First-principles data

With DFT-LDA, we obtain for hexagonal VWSe2Te2 [P-6m2] (no spin) (remark: doubtful: it includes the strain energy of another functional's geometry) an energy relative to the solution obtained from ferromagnetic initial spins of -9.57 meV per V atom. Calculations on monoclinic VLiF5 [C2/c] (no spin) with DFT (PBEsol) yield an energy relative to the solution obtained from ferromagnetic initial spins of 226.7 meV per V atom. Calculations on hexagonal TaVSe4 [P-6m2] (spins alternating (10-10) planes) with DFT (PBE) (remark: doubtful: it includes the strain energy of another functional's geometry) yield an energy relative to the solution obtained from ferromagnetic initial spins of 79.83 meV per V atom. Calculations on tetragonal VHfN2 [P4/mmm] (no spin) with DFT-LDA (remark: doubtful: it includes the strain energy of another functional's geometry) yield an energy relative to the solution obtained from ferromagnetic initial spins of -55.78 meV per V atom. Calculations on hexagonal SbVS4 [P-6m2] (spins alternating (10-10) planes) with DFT-LDA (remark: doubtful: it includes the strain energy of another functional's geometry) yield an energy relative to the solution obtained from ferromagnetic initial spins of -34.83 meV per V atom. Calculations on orthorhombic NbVO4 [Cmmm] (spins alternating (010) planes) with PBE+U (remark: doubtful: it includes the strain energy of another functional's geometry) yield an energy relative to the solution obtained from ferromagnetic initial spins of 214.3 meV per V atom. With LAK, we obtain for W2V2Se3Te5 [P3m1] (no spin) (remark: doubtful: it includes the strain energy of another functional's geometry) an energy relative to the solution obtained from ferromagnetic initial spins of 196.9 meV per V atom. With DFT-LDA, we obtain for trigonal SnVTe4 [P3m1] (no spin) (remark: doubtful: it includes the strain energy of another functional's geometry) an energy relative to the solution obtained from ferromagnetic initial spins of 181.4 meV per V atom.